With PET-MAD-S 1.6 (machine-learned potential), we obtain for a neutral Al vacancy (next to 6 Al, 3 Nb and 3 Ti) in TiNb2AlC2 (P3m1) (48-atom cell, from the pure elements) an energy of formation of 3.1 eV.

Calculations on a neutral Ge vacancy (V_{Ge}) in stannite-type Cu₂ZnGeS₄ (32-atom simulation cell, with respect to the elemental phases) with BLYP+D3(BJ) (remark: doubtful: it includes the strain energy of another functional's geometry) yield an energy of formation of 3.0 eV.

Calculations on a neutral Na vacancy (V_{Na}) (site 3 of 3) in Na₅ReO₆ (C2/m) (36-atom simulation cell, with respect to the elemental phases) with PBEsol (remark: doubtful: it includes the strain energy of another functional's geometry) yield an energy of formation of 3.7 eV.

Calculations on a neutral Se-on-S antisite (site 2 of 4) in a sheet of Hf3S4Se2 (27-atom cell, from the pure elements) with PBE yield an energy of formation of 0.4 eV.